Calculated properties

formula & space group & method & remark & result \\
\hline
Ba$_2$N$_2$Te & C2/m & DFT-PBEsol & without LO-TO splitting & highest-frequency Γ mode without LO–TO splitting 1577 1/cm \\
In$_3$P$_2$As & Pmn2$_1$ & PET-OMAD-S (machine-learned potential) & - & lowest optical phonon frequency at Γ (imaginary shown as negative) 43.24 1/cm; mean phonon thermal conductivity κ$_{ph}$ at a temperature of 300 K 22.19 W m⁻¹ K⁻¹; isotopically pure lattice thermal conductivity κ$_{pure}$ at 300 K, averaged over x, y and z 22.25 W m⁻¹ K⁻¹ \\